Calculated properties

[optB88-vdW] CdI2-type MgI2 in P-3m1, -1.6% biaxial strain in the (0001) plane: frequency of the lowest Γ-point optical mode (negative values denote imaginary frequencies) = 65.46 1/cm